Computed values

bimolecular gas-phase insertion step SiH2 + SiH4 → Si2H6 by CCSD(T)//ωB97X-D3(BJ) => enthalpy of reaction at 298 K -223.0 kJ mol⁻¹